Computed values

formula	system	method	shortest bond from adsorbate Cl to surface Zn [Å]	shortest bond from adsorbate H to surface O [Å]
HCl adsorbate on a clean wurtzite ZnO(10$\bar{1}$0) slab	coverage 0.75 per nm², reacted: split into Cl (on Zn) and H (on O), 1 Cl-H bond opened	r²SCAN+rVV10	2.29	0.97